DFT results

1. KMnVF6 (space group P312): DFT-HSE06 magnetization M 0.78 Bohr magnetons per atom
2. InGa6P5As2 (space group R3m), neutral P vacancy (site 5 of 5), 42-atom cell, from the pure elements: DFT-PBEsol (remark: doubtful) E_form 3.47 eV
3. Ba2BiI (space group R-3m, #166): DFT-r2SCAN atomic volume 47.5 Å^3/atom
4. caesium nitrite (space group P3_121, #152): PBE0 calculated largest energy gap near the Fermi level 5.085 eV, calculated HOMO-LUMO energy gap ΔEHL 5.085 eV
5. La3Al4Ge2 (space group C2/m), (010) surface, 8.6 Å film: DFT-PBEsol work function φ 3.87 eV
6. Sc9Ni3PtAu5 (space group Cm, #8), far pair: optB88-vdW DOS within ~0.4 eV of EF 0.770 states/eV per atom
7. Pt2Si3 (space group P6_3/mmc, #194), nickel-on-platinum substitution (NiPt), 1 in 16: HSEsol DOS within ~0.4 eV of EF 0.230 states/eV per atom
8. V2WMo2 (0001) surface (space group R-3m, #166), 4.4 Å film: DFT-r2SCAN DOS within ~0.2 eV of EF 1.056 states/eV per atom
9. orthorhombic iron disilicide, lithium-on-iron substitution (LiFe) (site 1 of 2), 1 in 8: DFT (LDA) (remark: doubtful) total magnetization of the cell 0.494 Bohr magnetons, largest on-site spin moment 0.091 Bohr magnetons
10. PtPd3 (100) surface (space group I4/mmm, #139), 5.8 Å film: DFT-r2SCAN DOS within ~0.2 eV of EF 1.839 states/eV per atom
11. Pt2Cu5 (001) surface (space group C2/c, #15), 6.8 Å film: DFT-r2SCAN DOS within ~0.2 eV of EF 0.396 states/eV per atom
12. stibnite (antimony(III) sulfide), carbon-on-sulfur substitution (CS) (2-fold site), 1 in 24: PET-OMat-S (machine-learned potential) (remark: doubtful: it includes the strain energy of another functional's geometry) substitutional energy 4.55 eV